- Tl2AgAuGe2Te6 [No. 15]: r²SCAN density 6.70 g/cm³, energy above competing phases 5 meV/atom, cohesive energy 2.83 eV/atom
- CoNiGa2 [No. 225]: r²SCAN+rVV10 density 9.03 g/cm³, energy above competing phases 25 meV/atom, cohesive energy 4.29 eV/atom, states at Fermi level 0.23 per eV per atom
- GaAlSe3 [No. 62]: r²SCAN+rVV10 density 4.64 g/cm³, energy above competing phases 4 meV/atom, cohesive energy 3.82 eV/atom
- Li2ZnSiS4 [No. 7], no spin: r²SCAN+rVV10 density 2.55 g/cm³, cohesive energy 3.92 eV/atom
- BeB2Se4 [No. 82]: r²SCAN+rVV10 density 4.88 g/cm³, energy above competing phases 31 meV/atom, cohesive energy 4.28 eV/atom
- Ge2AsTe [R-3m]: r²SCAN+rVV10 density 6.49 g/cm³, energy above competing phases 144 meV/atom, cohesive energy 3.34 eV/atom, states at Fermi level 0.48 per eV per atom
- Mg3Zr4N7 [No. 65]: r²SCAN+rVV10 density 5.57 g/cm³, energy above competing phases 3 meV/atom, cohesive energy 6.23 eV/atom, states at Fermi level 0.08 per eV per atom
- BaZnGe3 [No. 107]: r²SCAN density 6.19 g/cm³, energy above competing phases 66 meV/atom, cohesive energy 3.38 eV/atom, states at Fermi level 0.31 per eV per atom
- ThAu2Sn [No. 225]: r²SCAN density 13.43 g/cm³, energy above competing phases 59 meV/atom, cohesive energy 4.67 eV/atom, states at Fermi level 0.31 per eV per atom
- Li6C3Cl2 [No. 12]: GGA-PBEsol density 1.52 g/cm³, energy above competing phases 70 meV/atom
- Ag2SiTe2Se [No. 36]: r²SCAN+rVV10 density 5.74 g/cm³, energy above competing phases 69 meV/atom, cohesive energy 3.26 eV/atom
- In4AsP3 [No. 186]: r²SCAN+rVV10 density 4.98 g/cm³, energy above competing phases 8 meV/atom, cohesive energy 3.38 eV/atom
- Co2Ge3Te3 [No. 148]: r²SCAN+rVV10 density 7.27 g/cm³, energy above competing phases 17 meV/atom, cohesive energy 3.86 eV/atom
- CuBe18BSe20 [No. 111]: HSE density 4.42 g/cm³, energy above competing phases 8 meV/atom
- PbIn2S4 [No. 62]: r²SCAN+rVV10 density 6.04 g/cm³, energy above competing phases -7 meV/atom, cohesive energy 3.73 eV/atom; vs lab value: PbIn2S4 (monoclinic): density 5.5 g/cm³
- MgSi2C2 [No. 187]: r²SCAN density 3.05 g/cm³, energy above competing phases 166 meV/atom, cohesive energy 5.33 eV/atom